Simulation summary

The etch step (*Si)2(*SiCl)SnCl + Cl2(g) → (*Si)(*SiCl)SnCl2 + *SiCl (Cl2 breaking the Sn-Si back bond; Sn in place of the reacting Si atom) on Si(100)-2×1 with the dangling bond of every dimer atom saturated by one Cl (periodic slab with a lateral area of 1.18 nm²) was studied in transition-state theory on r²SCAN+rVV10 (remark: this method missed its lab check on barriers; a higher saddle may lie on the way; a lower path may exist), where its log base 10 of the number of barrier crossings per second per open site from the gas at 25 °C and 1 Torr equals -3.4, its log base 10 of the number of barrier crossings per second per open site from the gas at 250 °C and 1 Torr equals -1.1, its log base 10 of the number of barrier crossings per second per open site from the gas at 600 °C and 1 Torr equals 0.3, its base-10 logarithm of the first-order rate constant in s⁻¹ for reaction of the adsorbed reactant at 25 °C equals 3.0 and its base-10 logarithm of the first-order rate constant in s⁻¹ for reaction of the adsorbed reactant at 250 °C equals 6.6.